Simulation summary

Within PBEsol, Cd2ZnSeTe2 (Cm, monoclinic) is found to have a transverse speed of sound in a polycrystal of 1.748 km/s and an elastic Debye temperature of 188.6 K.
Cu4Ag2Al9 (C2, monoclinic) was studied in PET-OMAD-S (machine-learned potential), where its transverse speed of sound in a polycrystal equals 2.666 km/s and its elastic Debye temperature equals 363.9 K.
Within r2SCAN, NbV5IrAu (Pmm2, orthorhombic) is found to have a transverse speed of sound in a polycrystal of 3.087 km/s and an elastic Debye temperature of 421.9 K.
Within MACE-MPA-0 (machine-learned potential), Fe6PdPt3Ni4 (P1, triclinic) is found to have a transverse speed of sound in a polycrystal of 2.454 km/s and an elastic Debye temperature of 348.8 K.
Within PBEsol, Mg2HgZn2Te5 (Imm2, orthorhombic) is found to have a transverse speed of sound in a polycrystal of 1.714 km/s and an elastic Debye temperature of 181.7 K.
V5RuFe4 (P4/mmm, tetragonal) was studied in r2SCAN (remark: doubtful), where its transverse speed of sound in a polycrystal equals 3.601 km/s and its elastic Debye temperature equals 507.1 K.
Within r2SCAN, NaLi2Rh3S6 (R-3, rhombohedral) is found to have a transverse speed of sound in a polycrystal of 2.993 km/s and an elastic Debye temperature of 389.3 K.
Within r2SCAN, HfZr2AlN (Cmcm, orthorhombic) is found to have a transverse speed of sound in a polycrystal of 3.572 km/s and an elastic Debye temperature of 456.2 K.
Ta5Nb3N6 (C2/m) was studied in PET-OMat-S (machine-learned potential), where its transverse speed of sound in a polycrystal equals 3.397 km/s and its elastic Debye temperature equals 491.6 K.
ScMnSi (P4/nmm, tetragonal) was studied in r2SCAN, where its transverse speed of sound in a polycrystal equals 4.197 km/s and its elastic Debye temperature equals 547.7 K.
Ti2CoNiPt4Al4 (Cm) was studied in EAM (force field), where its transverse speed of sound in a polycrystal equals 2.200 km/s and its elastic Debye temperature equals 299.6 K.
Within MACE-MPA-0 (machine-learned potential), Sc6Bi3SbTe2 (C2, monoclinic) is found to have a transverse speed of sound in a polycrystal of 2.350 km/s and an elastic Debye temperature of 260.4 K.